{"formula": "hydroxylated (101) face of α-cristobalite SiO₂ with 4.9 OH nm⁻² present as single silanols", "case": "band of the O-H stretch of weakly hydrogen-bonded OH bonded to Si (the lower in wavenumber of 2 such; one mode per cell) at the reacting site before the step O-H* + Hf(MeCp)2Me(OMe) → O-Hf(MeCp)2Me* + MeOH, 1.6 nm² cell", "xc": "r2SCAN+rVV10", "remark": "such values missed their lab check in r2SCAN+rVV10", "harmonic wavenumber [cm-1]": 3697, "harmonic wavenumber with D in place of H [cm-1]": 2693}